crystal, system, theory, remark, ΔE_ads prior to reaction (< 0 when bound) [eV], overall reaction energy (isolated reactants to isolated products) [eV], reaction energy from separated reactants to adsorbed products [eV], desorption energy of the gas-phase product [eV]
"hydroxylated α-cristobalite SiO2(101) (4.9 OH/nm², single silanols)", "etch step (*CH2)Si(CH3)3 + H2O(g) → *CH3 + Si(CH3)3(OH)(g) (H2O breaking the last Si-C back bond), 1.63 nm² cell", rev-vdW-DF2//r2SCAN+rVV10, not checked against measurements, -0.60, -0.72, -1.32, 0.60